{"compound": "monoclinic HfO2", "space_group": "No. 14", "system": "(Sc_{Hf} + W_{Hf}) complex, charge -1, spin 1, about C1 symmetry, nucleus: Sc with 7 O at 2.07 to 2.35 Å, part of the defect, 3.25 Å from the atom with the most spin", "method": "DD-PBE0 on HSE06 geometries", "integrated spin magnetization in the atom's Voronoi volume [electrons]": 0.003}
{"compound": "InN (P63mc) with Ge on 2.78% of the In sites (8.9×10²⁰ cm⁻³)", "system": "periodic array of neutral dopants, at the undoped r2SCAN lattice, no spin-orbit coupling", "method": "r2SCAN", "remark": "the same calculation in HSE06 missed its lab check", "absorption-edge blueshift for the pristine host with as many added electrons and a uniform compensating background [eV]": 1.728, "optical effective mass m*_opt of the dopant-free host with as many extra electrons and a uniform neutralizing background [m0]": 0.427, "unscreened ω_p of the jellium-compensated pristine host at equal electron concentration [eV]": 1.70}
{"compound": "amorphous gallium-zinc oxide (2:1 Ga:Zn)", "system": "Ga atom (bonded to 4 O; 3.74 Å from the defect) at interstitial H (charge -1; as H on metal; nearest metals Ga at 1.7 Å, Zn at 1.8 Å, Ga at 2.2 Å, Zn at 3.0 Å and Ga at 3.1 Å)", "method": "r2SCAN", "remark": "such values missed their lab check; a learned potential made the glass; usually not the lowest form at this charge", "gallium-71 quadrupolar coupling C_Q [MHz]": 13.2, "electric-field-gradient (EFG) asymmetry η": 0.84}
{"compound": "MgZn7Se8", "space_group": "F-43m", "system": "Cu on Mg's site, an ordered alloy", "method": "r2SCAN", "Q_Bader(Cu), q = -1 [e]": 0.40}
{"compound": "the gas-phase dissociative ionization e⁻ + TaCl4(OH) → TaCl4 + OH⁺ + 2 e⁻", "method": "CCSD(T)//ωB97X-D3(BJ)", "remark": "not checked against measurements", "minimum energy thermochemically required for the reaction at 0 K [eV]": 17.31}
{"compound": "a regular Si atom (as a self-trapping site) near the interface of HfO2/SiO2 on Si(110)", "system": "0.2 Å into the amorphous HfO2 from interface 3, the second interface of SiO2 with HfO2, at a site bonded to 4 O, Fermi level at the VBM of Si", "method": "HSE06", "remark": "one site in one model; not checked against measurements", "formation energy relative to the as-built neutral site at charge 0 [eV]": 0.00}
{"compound": "diamond-cubic Ge", "system": "(P_{Ge} + O_{i}) complex, at the measured lattice, charge +1, Cs symmetry, atom: the defect's P, with 1 O and 3 Ge as neighbours", "method": "r2SCAN", "Einstein wavenumber ν̃_E in the stiffest direction with the remaining atoms held fixed [cm⁻¹]": 568, "Einstein wavenumber along the intermediate principal axis (all other atoms fixed) [cm⁻¹]": 349, "ν̃_E (softest axis, all other atoms fixed) [cm⁻¹]": 341}
{"compound": "V_As–H complex near the interface of Al2O3 with In-terminated InAs(001)", "system": "2.0 Å into the InAs from interface 1, the upper cation-terminated (001) face of InAs against Al2O3", "method": "HISS", "remark": "one site in one model; one charge is only metastable; the passivant doesn't stay bonded at the defect; includes a wider rearrangement of the stack; its depth differs with its charge; the same calculation in HSE06 missed its lab check", "thermodynamic charge-state transition energy (+2/-2) from the valence band top of InAs [eV]": 0.62, "thermodynamic charge-state transition energy (-1/-2) from the valence band top of InAs [eV]": -0.10}
{"compound": "beta-Si3N4", "system": "(H_{i} + H_{i}) complex, net spin 1 μB at charge -1 and 0 μB at charge -2, in a metastable form at charge -2", "method": "HISS", "remark": "one charge is never the lowest (negative U); a lower electronic state was found; the pair isn't bound at some charges; such values missed their lab check", "E_abs for electron photoemission to the conduction band from q = -2 (vertical) [eV]": 2.70, "vertical transition energy for radiative hole capture, initial charge state -2 [eV]": 3.92}
{"compound": "GaN(0001), with NH2 on three in four of the top Ga atoms and NH3 on the rest, after replacing 1.0 NH2 per nm² by Cl", "system": "1.05 nm² cell", "method": "r²SCAN+rVV10", "remark": "the polar slab has an unscreened field", "initial mean Bader charge of surface Ga later bonded to 1 added Cl [e]": 1.69, "mean net atomic charge (Bader) after modification, surface Ga with 1 added Cl neighbours [e]": 1.65, "mean Ga–N back-bond length before modification, for back bonds that stay intact, surface Ga bonded to 1 of the added Cl [Å]": 1.948, "average length of the unbroken Ga–N back bonds after surface modification, for surface Ga atoms with 1 added Cl attached [Å]": 1.919}
{"compound": "diamond cubic Si", "space_group": "Fd-3m", "system": "S on Si's site next to interstitial H, charge 0, spin 1/2, about C3v symmetry, nucleus: Si with 4 Si at 2.35 to 2.36 Å, 3.86 Å from the atom with the most spin, mean of 3 alike", "method": "PBEsol on HSE06 geometries", "remark": "the cell is far too small for this state; the isotropic part lacks core polarization", "Fermi-contact hyperfine coupling a for silicon-29 [MHz]": -21.3, "²⁹Si anisotropic hyperfine parameter b (with A∥ = a + 2b) [MHz]": -0.50}
{"compound": "the aqueous reaction H2O + Ti(OH)3(NHTiF3) → Ti(OH)3(NH2) + TiF3(OH)", "system": "undissociated molecules at 1 mol/L in pure water, no explicit solvent", "method": "ωB97M-V/SMD//B3LYP-D4", "remark": "checked against only a few measurements", "ΔG_rxn at 25 °C [kJ/mol]": -84.0, "electronic reaction energy [kJ/mol]": -76.5}
{"compound": "SiMe2(NMe2)2 adsorbed on bare TiN(111), ending in Ti", "system": "coverage 1.08 per nm², intact", "method": "r²SCAN+rVV10", "remark": "this method missed its lab check; the slab's magnetism is unchecked; the slab's magnetism is probably much exaggerated; at best metastable, as a reacted form is lower in r2SCAN+rVV10", "adsorption energy (negative if bound) [eV]": -1.55}
{"compound": "hydroxylated monoclinic ZrO2(-111) surface (4.5 bridging OH/nm²)", "system": "surface Zr atom (bonded to 6 O, and to O of the adsorbate; 1.2 Å below the adsorbate-free surface's top heavy atom) beside intact adsorbed benzaldehyde, coverage 0.75 per nm²", "method": "HSE06 ΔSCF on r²SCAN+rVV10 geometries", "remark": "its lab check passed, but had no case like this; a bond of the surface opens; less sure for a transition metal in a compound", "Zr 3d5/2 relative binding energy (substrate line set to zero) [eV]": 0.20}
{"compound": "[Ce(NO3)(H2O)7]²⁺ in aqueous solution", "system": "capped square antiprismatic, doublet, ligand bound by 2 O; ligand, in any protonation state: nitrate", "method": "B3LYP-D4/C-PCM with no outer waters", "O–H bond length of the H with the most positive partial charge [Å]": 0.971, "vibrational ZPE [kJ/mol]": 475.1, "ligancy of Ce": 9}
{"compound": "gaseous WCl5(NiPr2)", "system": "name: pentachloro(diisopropylamido)tungsten", "method": "G0W0@ωB97X-D3(BJ)//ωB97X-D3(BJ)", "remark": "not checked against measurements", "ionization energy of occupied level 1, counted from the highest, degenerate levels grouped [eV]": 9.8, "ionization energy of occupied level 2, counted from the highest, degenerate levels grouped [eV]": 10.3, "ionization energy of occupied level 3, counted from the highest, degenerate levels grouped [eV]": 10.6, "ionization energy of occupied level 4, counted from the highest, degenerate levels grouped [eV]": 11.0, "ionization energy of occupied level 5, counted from the highest, degenerate levels grouped [eV]": 11.2, "ionization energy of occupied level 6, counted from the highest, degenerate levels grouped [eV]": 11.9}
{"compound": "ZB GaAs", "system": "(Ga_{As} + Vac_{As}) complex, in its lowest form at each charge", "method": "HSE06", "lowest eigenvalue of the elastic dipole tensor in charge state +1, with the Fermi level at the VBM (positive for lattice expansion) [eV]": 7.3, "intermediate principal value of the force dipole tensor (elastic dipole, positive for dilation of the crystal) in the +1 charge state, E_F at the valence band top [eV]": 12.3, "largest principal value of the elastic dipole tensor in charge state +1 with the Fermi level at the VBM (positive for lattice expansion) [eV]": 13.1}
{"compound": "amorphous indium-gallium oxide (1:2 In:Ga)", "system": "metal with the most spin at an O vacancy (charge +1)", "method": "HSE06 on r²SCAN geometries", "remark": "not checked against measurements; a learned potential made the glass; this method's Ga and In couplings were 30 to 70% too small in two measured radicals; the isotropic part lacks core polarization; such forms are almost never the stable ones; some sites may ionize in a larger cell", "highest isotropic ⁶⁹Ga hyperfine coupling constant among 21 sites where that is Ga [MHz]": 4036, "1σ scatter of the gallium-69 isotropic hyperfine interaction over 21 sites where that metal is Ga [MHz]": 838}
{"compound": "surface reaction CH2CHCH2(a) → CH2CCH2(a) + H(a) on the Si termination of NiSi2(111) in the presence of 2.6 preadsorbed Si atoms per nm²", "system": "1.15 nm² cell", "method": "RPBE//rev-vdW-DF2", "remark": "the surface itself rearranges", "energy barrier for the surface reaction from the adsorbed initial state [eV]": 1.44, "reverse barrier height, E_b,rev, from products at infinite separation on the surface [eV]": 1.55, "transition-state energy relative to that on the clean surface, both referenced to the gas phase [eV]": 0.24}
{"compound": "formation of solid TiSi2 from gaseous Ti(N(CH3)2)4 and 6 SiH2I2 with 4 SiHI3, 4 CH3NCH2 and 6 H2 as gaseous by-products", "method": "r²SCAN+rVV10//rev-vdW-DF2", "remark": "this method missed its lab check, putting depositions too far uphill", "electronic energy change of the reaction, ΔE [eV]": 5.26, "Gibbs reaction energy at 200 °C, all gases at 1 bar each [eV]": 0.41, "Gibbs reaction energy at 300 °C, all gases at 1 bar each [eV]": -0.43, "Gibbs reaction energy at 400 °C, all gases at 1 bar each [eV]": -1.30}
{"compound": "Al7ScN8", "space_group": "No. 8", "system": "point defect Ba_{Al}, an ordered alloy, on the 2a site with 4 N neighbours at a mean 1.91 Å", "method": "r²SCAN with HSE06 band edges", "remark": "a further charge may be stable; this method missed its lab check", "highest stable charge state [e]": 0.00, "lowest value of q among the stable charge states [e]": -1}
{"compound": "wurtzite AlN", "space_group": "No. 186", "system": "(O_{N} + Ti_{Al}) complex, charge +1, spin 1/2, about Cs symmetry, nucleus: O with 3 Al at 1.90 to 1.93 Å and 1 Ti at 2.10 Å, part of the defect, 2.1 Å from the atom with the most spin", "method": "HSE06", "oxygen-17 hyperfine interaction tensor eigenvalue closest to zero [MHz]": 2.99, "oxygen-17 hyperfine interaction tensor eigenvalue with the middle absolute value [MHz]": 3.29, "largest-magnitude principal value of the ¹⁷O hyperfine tensor [MHz]": -6.96, "core spin-polarisation contribution to A_iso(¹⁷O) [MHz]": 1.24}
{"compound": "Y-substituted Pbca ZrO2 (antipolar orthorhombic), Y/(all cations) = 12.5%, compensating O vacancy site fraction = 3.12%", "system": "clamped to the polar phase's (001) plane at 0% biaxial strain, in its own lowest orientation, one quasi-random Zr28Y4O62 cell", "method": "r²SCAN+rVV10", "remark": "not checked against measurements", "shortest cell edge in the pseudocubic setting [Å]": 5.095, "intermediate-length cell edge in the pseudocubic setting [Å]": 5.101, "longest pseudocubic lattice parameter [Å]": 5.283}
{"compound": "dissociative ionization of gas-phase TeCl(NiPr2) by electron impact to give Te(NiPr2)⁺ + Cl + 2e⁻", "method": "B2GP-PLYP-D3(BJ)//ωB97X-D3(BJ)", "remark": "not checked against measurements; a ground state's spin is unsure", "minimum energy thermochemically required for the reaction at 0 K [eV]": 9.71}
{"compound": "rock-salt MgO", "system": "point defect Ga_{Mg}, charge 0, spin 1/2, about Oh symmetry, nucleus: O with 6 Mg at 2.10 to 2.11 Å, 4.71 Å from the atom with the most spin, mean of 24 alike", "method": "DD-PBE0 on HSE06 geometries", "remark": "this charge is never the stable one", "Fermi contact hyperfine coupling a_iso of ¹⁷O [MHz]": -4.35, "¹⁷O anisotropic HFCC A_aniso (A∥ = A_iso + 2A_aniso) [MHz]": -0.22, "quadrupolar coupling constant χ of oxygen-17 [MHz]": 0.13, "integrated spin magnetization in the atom's Voronoi volume [electrons]": 0.002}
{"compound": "gaseous InBr3(CO)", "system": "name: tribromo(carbonyl)indium", "method": "binary-encounter-Bethe (BEB) theory on G0W0 levels//ωB97X-D3(BJ)", "remark": "not checked against measurements", "electron energy E_max at peak ionization cross section [eV]": 68}
{"compound": "(10-10) facet of LaCl3", "system": "reaction La* + 3 Cl* + CF3COOH(g) → La vacancy + LaCl2(CF3COO)(g) + HCl(g) at a top La atom (originally bonded to 8 Cl), 1.96 nm² cell", "method": "ωB97M-V//r²SCAN+rVV10", "remark": "r2SCAN+rVV10 missed its lab check on which materials etch", "net reaction energy per atom removed [eV]": 5.14}
{"compound": "one additional Ag atom in an amorphous SiO2 network carrying one OH group per six Si atoms", "system": "charge +1, mean over cells", "method": "HSE06 on r²SCAN geometries", "remark": "not checked against measurements; the glass is a bond-switching model", "migration barrier over 10 Å from the lowest-energy site [eV]": 0.56}
{"compound": "beta-Ga2O3", "system": "(C_{O} + Ge_{Ga}) complex, charge 0, spin 1/2, on the Ga site with 4 O at a mean 1.84 Å and the O site with 3 Ga at a mean 1.87 Å, about C1 symmetry, nucleus: Ga with 1 C at 1.93 Å and 5 O at 1.97 to 2.20 Å, 1.93 Å from the atom with the most spin", "method": "r²SCAN on HSE06 geometries", "remark": "the isotropic part lacks core polarization; in a test radical the isotropic part was over 25% off the all-electron value", "Fermi contact term for ⁶⁹Ga [MHz]": -205, "⁶⁹Ga anisotropic hyperfine parameter b (A∥ = a + 2b) [MHz]": 4.84}
{"compound": "rutile GeO2", "system": "point defect Y_{Ge}, net spin 2 μB at charge +1 and 1 μB at charge 0", "method": "HISS", "offset ΔQ of the potential energy curve minima for charge states +1 and 0 [amu^½ Å]": 2.79, "maximum ionic displacement between the +1 and 0 charge states [Å]": 0.18}
{"compound": "Cu2O", "space_group": "Pn-3m", "system": "Cl on O's site next to interstitial H, charge -2, C1 symmetry, local vibrational mode: the highest of 3, mainly a stretch of Cu-H", "method": "r2SCAN", "remark": "the structure may be metastable in r2SCAN", "harmonic vibrational frequency [cm⁻¹]": 1615, "harmonic frequency with the defect's H replaced by D [cm⁻¹]": 1149}
{"compound": "decomposition of adsorbed Mo(CH2CHCHCH2)2(CH2CHCHCH) to adsorbed Mo(CH2CHCHCH2)2 and adsorbed CH2CHCHCH on the Mo(110) surface", "method": "optB88-vdW//rev-vdW-DF2", "remark": "this method puts whole depositions too far uphill", "reaction energy for separately adsorbed reactants and products [eV]": 0.14}